Simulation summary

r2SCAN+U predicts that Mg4VO5 (R-3m, no. 166) has a theoretical energy gap of 2.44 eV.
MPB, on r2SCAN with the gap of HSE06 gives orthorhombic BaTiO3 a smallest centre-to-centre separation of a waveguide pair at λ = 633 nm of 857 nm.